Calculated properties

crystal & space group & case & method & remark & result & experimental value \\
\hline
SnGeSe$_{2}$ & Pmc2$_{1}$ & 2D form, 3-layer & rev-vdW-DF2 & - & calculated band gap 0.5 eV & - \\
FePt & - & (110) slab, approximately 8 Å thick & PBE & - & density of states within about 0.2 eV of the Fermi level 1.088 states/eV per atom; spin polarisation near the Fermi level -51.80 %; largest spin moment on one atom 3.044 μB & - \\
HfTi3O8 & I-42m & - & SCAN & doubtful: it includes the strain energy of another functional's geometry & formation energy -3.5 eV per atom & - \\
AgCuF4 & P21/c & (001) surface, 5.3 Å film & PET-MAD-S 1.6 (machine-learned potential) & - & surface energy 0.2 J/m² & - \\
NbWTe4 & #187 & neutral vacant tellurium site (Va_Te) (next to 3 Nb), supercell of 24 atoms & rev-vdW-DF2 & - & mean outward shift of the defect site's first shell of neighbours 0.255 Å; largest shift of a host atom 0.434 Å & - \\
SnPb$_{3}$SSe$_{2}$Te & Pmmm & - & LDA & doubtful: the cell and its end members may not have kept one structure & energy of mixing from Pb4SSe2Te and Sn4SSe2Te in the Pmmm structure -4.073 meV/atom & - \\
rock salt HfN & - & - & PBEsol & - & density of states within about 0.4 eV of the Fermi level 0.280 states/eV per atom & - \\
face-centered cubic Ba & - & (111)-oriented surface, 10.7-Å-thick slab & WC & doubtful & density of states within about 0.2 eV of the Fermi level 1.982 states/eV per atom & - \\
TaNbO$_{5}$ & Cm & - & GW (G0W0@PBE) & - & calculated band gap 4.4 eV & - \\
SnGeSi$_{6}$O$_{16}$ & Fmmm & - & r2SCAN & doubtful: it includes the strain energy of another functional's geometry & formation energy -2.6 eV per atom & - \\
Tl$_{3}$AsS$_{3}$ & R3m & - & PBEsol & - & lattice constant a 9.442 Å; lattice constant c 6.955 Å & a = 9.571, c = 6.989 Å (ellisite, hexagonal axes, X-ray diffraction) \\
AlSn$_{7}$Te$_{8}$ & I4/mmm & well-separated dopants & PBEsol & doubtful & net spin moment of the cell 0.243 μB; largest spin moment on one atom 0.052 μB; interaction energy of the pair (negative for attraction) 0.270 eV & - \\
TaV$_{2}$Mn$_{3}$Sn$_{2}$ & Amm2 & - & PET-OMat-S (machine-learned potential) & - & transverse speed of sound in a polycrystal 2.475 km/s; elastic Debye temperature 328.2 K & - \\
Ge1 Mg1 O6 Ti2 & R3, no. 146 & - & SevenNet-0 (machine-learned potential) & - & highest zone-centre vibration of the computed cell 644.8 cm⁻¹ & - \\
TiSiO4 & C2/m & (100) surface, 13.3 Å film & r2SCAN & - & electron affinity 4.2 eV & - \\
AlAs & - & (110)-oriented surface, 6.1-Å-thick slab & PBE & - & surface energy 0.8 J/m² & - \\
Bi2SSeTe & - & 2D form & r2SCAN & - & mean electron effective mass 0.13 electron masses & - \\
zinc blende TaC & - & (110)-oriented surface, 8.5-Å-thick slab & r2SCAN+SOC & doubtful: it includes the strain energy of another functional's geometry & surface energy 2.4 J/m² & TaC (phase not stated): mean surface energy 1.29 J/m² (1373 K) \\
Zr$_{2}$CO & P4/mmm & neutral O self-interstitial, 32-atom supercell & vdW-DF2 & - & density of states within about 0.4 eV of the Fermi level 0.326 states/eV per atom & - \\
CdHg$_{2}$Zn$_{2}$Te$_{5}$ & Imm2 & - & HSE06@PBE & - & calculated widest gap near the Fermi level 0.937 eV; calculated gap between filled and empty levels 0.937 eV & - \\
SrGaAl & P-6m2 & (11-20) surface, 8.7 Å film & LDA & - & calculated band gap 0.0 eV & - \\
InGaTe$_{2}$ & Pm & neutral Ga vacancy (site 3 of 3), 24-atom supercell & rev-vdW-DF2 & doubtful & density of states within about 0.4 eV of the Fermi level 0.346 states/eV per atom & - \\
β-Si$_{3}$N$_{4}$ & - & S substitutional on N (site 1 of 2), 1 out of 16 & PBEsol & - & lattice constant a 7.744 Å; lattice constant c 2.958 Å; mean distance from the doped site to its 3 nearest neighbours 2.142 Å; change in volume per atom 4.747 % & - \\
Cd$_{2}$SeS & P$\bar{4}$m2 & neutral Cd vacancy (next to 4 Se), 24-atom supercell & LDA & doubtful & net spin moment of the cell 0.289 μB; largest spin moment on one atom 0.055 μB & - \\